DFT results

According to HSE06 on r2SCAN geometries, a Ga atom (bonded to 5 O at 1.83 to 2.12 Å) in reduced-density amorphous InGaZnO4 (ρ = 4.75 g cm⁻³) (defect-free quenched configuration #6) (remark: such values missed their lab check; a learned potential made the glass) has a C_Q(⁷¹Ga) of -18.5 MHz.

At the LAK on r2SCAN geometries level, a Ga atom (bonded to 4 O; 3.74 Å from the defect) at an O vacancy (charge +2; the missing O was bonded to 1 In, 1 Ga and 1 Zn; nearest metals Zn at 2.0 Å, Ga at 2.5 Å, In at 2.5 Å, Zn at 3.2 Å and Ga at 3.6 Å) in amorphous InGaZnO_x (In/Ga/Zn molar ratio 4/2/3) (remark: such values missed their lab check; a learned potential made the glass) shows a C_Q(⁷¹Ga) of -10.9 MHz.

According to LAK on r2SCAN geometries, a Ga atom (bonded to 3 O and 1 H; to 4 O without the defect; 1.73 Å from the defect) at an O vacancy holding one H (charge +1; as H on metal; the missing O was bonded to 3 Ga; nearest metals Ga at 1.7 Å, Ga at 2.0 Å, Ga at 2.7 Å, Zn at 3.2 Å and Zn at 3.2 Å) in amorphous GaZnO_x (Ga/Zn = 1/1) (remark: such values missed their lab check; a learned potential made the glass) has a C_Q(⁷¹Ga) of 24.8 MHz.

According to LAK on r2SCAN geometries, a Ga atom (bonded to 3 O and 1 H; to 4 O without the defect; 1.73 Å from the defect) at an O vacancy holding one H (charge +1; as H on metal; the missing O was bonded to 3 Ga; nearest metals Ga at 1.7 Å, Ga at 2.0 Å, Ga at 2.2 Å, Ga at 3.5 Å and Ga at 3.5 Å) in amorphous InGaZnO_x (In/Ga/Zn molar ratio 1/3/2) (remark: such values missed their lab check; a learned potential made the glass) has a C_Q(⁷¹Ga) of 36.9 MHz.

According to LAK on r2SCAN geometries, a Ga atom (bonded to 5 O at 1.81 to 2.02 Å) in amorphous InGaZnO_x (In/Ga/Zn molar ratio 3/1/1) (defect-free quenched configuration #1) (remark: such values missed their lab check; a learned potential made the glass) has a C_Q(⁷¹Ga) of 13.0 MHz.

At the r2SCAN level, a Ga atom (bonded to 4 O; 3.47 Å from the defect) at an O vacancy (charge +2; the missing O was bonded to 1 In, 1 Ga and 2 Zn; nearest metals Zn at 2.4 Å, Zn at 2.4 Å, Ga at 2.6 Å, Zn at 3.3 Å and Ga at 3.4 Å) in amorphous InGaZnO_x (In/Ga/Zn molar ratio 1/1/2) (remark: such values missed their lab check; a learned potential made the glass; includes a lasting rearrangement of the glass) shows a C_Q(⁷¹Ga) of -13.9 MHz and an electric field gradient asymmetry parameter of 0.36.

At the HSE06 on r2SCAN geometries level, a Ga atom (neighbours O at 1.92, 1.94, 1.98 and 2.02 Å; H at 1.58 Å; nearest metal Ga at 3.00 Å; 1.58 Å from the defect) at interstitial H (charge -1; as H on metal; nearest metals Ga at 1.6 Å, Ga at 2.5 Å, Ga at 2.6 Å, Ga at 2.8 Å and Ga at 3.7 Å) in amorphous Ga2O3 (a-Ga2O3) (remark: such values missed their lab check; a learned potential made the glass; usually not the lowest form at this charge; includes a lasting rearrangement of the glass) shows a C_Q(⁷¹Ga) of -35.2 MHz and an electric field gradient asymmetry parameter of 0.57.

According to LAK on r2SCAN geometries, a Ga atom (with a share of the trapped electrons; neighbours O at 1.81 and 1.87 Å; nearest metal In at 2.80 Å; 2.3 Å from the defect) at an O vacancy holding one H (charge -1; as H on metal; the missing O was bonded to 1 In, 1 Ga and 2 Zn; nearest metals Zn at 2.0 Å, In at 2.1 Å, Zn at 2.3 Å, Ga at 2.4 Å and Zn at 2.9 Å) in amorphous InGaZnO_x (In/Ga/Zn molar ratio 5/1/6) (remark: such values missed their lab check; a learned potential made the glass; it may ionize in a larger cell; metals trap two of the electrons, and in HSE06 such forms are almost never as stable as charge +1) has a C_Q(⁷¹Ga) of 50.4 MHz and an electric field gradient asymmetry parameter of 0.34.